According to r²SCAN, AlNO4 (No. 82) has a density ρ of 2.672 g/cm^3, an average nearest-neighbour interatomic distance of 1.439 angstrom, a lattice parameter a of 4.511 angstrom, a c-axis lattice parameter of 6.410 angstrom and an average N-site bond length (4 nearest neighbors) of 1.372 angstrom.
At the r²SCAN level, SnTaAsO6 (P312) shows a density ρ of 7.344 g/cm^3, an average nearest-neighbour interatomic distance of 2.016 angstrom, a lattice parameter a of 5.243 angstrom, a c-axis lattice parameter of 4.469 angstrom and an average Ta-site bond length (6 nearest neighbors) of 1.989 angstrom.
According to r²SCAN, InScO3 (No. 161) has a density ρ of 5.601 g/cm^3, an average nearest-neighbour interatomic distance of 2.084 angstrom, a lattice parameter a of 5.425 angstrom, a c-axis lattice parameter of 14.50 angstrom and an average In-site bond length (6 nearest neighbors) of 2.202 angstrom.
At the r²SCAN level, NiAgO2 (No. 10) shows a density ρ of 7.187 g/cm^3, an average nearest-neighbour interatomic distance of 1.929 angstrom, a lattice parameter a of 5.947 angstrom, a b lattice parameter of 2.793 angstrom, a c-axis lattice parameter of 6.116 angstrom and a lattice parameter β (conventional cell) of 115.4 °.
According to PBEsol, Nb4CuAg (No. 99) has a density ρ of 9.108 g/cm^3, an average nearest-neighbour interatomic distance of 2.756 angstrom, an average distance d_avg from Cu to the 9 nearest atoms of 2.735 angstrom and an average distance d_avg from Ag to the 9 nearest atoms of 2.761 angstrom.
At the r²SCAN level, Ta6C5 (C2/m) shows a density ρ of 14.45 g/cm^3, an average nearest-neighbour interatomic distance of 2.154 angstrom, a lattice parameter a of 5.445 angstrom, a b lattice parameter of 9.444 angstrom, a c-axis lattice parameter of 5.441 angstrom and a lattice parameter β (conventional cell) of 109.7 °.
At the r²SCAN level, SrCu2SiTe4 (No. 23) shows a density ρ of 5.274 g/cm^3, an average nearest-neighbour interatomic distance of 2.622 angstrom, a lattice parameter a of 7.025 angstrom, a b lattice parameter of 7.912 angstrom, a c-axis lattice parameter of 8.533 angstrom and an average Cu-site bond length (5 nearest neighbors) of 2.829 angstrom.
At the r²SCAN level, Be2Cd3SeS4 (No. 8) shows a density ρ of 4.455 g/cm^3, an average nearest-neighbour interatomic distance of 2.298 angstrom, a lattice parameter a of 12.78 angstrom, a b lattice parameter of 3.837 angstrom, a c-axis lattice parameter of 9.616 angstrom and a lattice parameter β (conventional cell) of 117.2 °.